When a surface Ru atom (bonded to H, 6 Al and 4 Ru; level with the adsorbate-free surface's top heavy atom; one of 4 alike) beside reacted Si2H6 (split into 2 × SiH (on Ru) and 4 × H (on Ru)) on clean RuAl(110) (coverage 1.00 per nm²) is calculated with PBEsol ΔSCF on r²SCAN+rVV10 geometries (remark: its lab check passed, but had no case like this; other products may be lower), the Ru 3d5/2 binding energy shift relative to the substrate peak is -0.04 eV.

We ran PBEsol + Boltzmann transport with a constant mean free path on Heusler Cu2ZrAl (space group Fm-3m) (r2SCAN structure) (remark: the same calculation in r2SCAN missed its lab check) and found that its weak-field ordinary Hall coefficient at 295 K is -2.03 ×10⁻¹⁰ m³/C.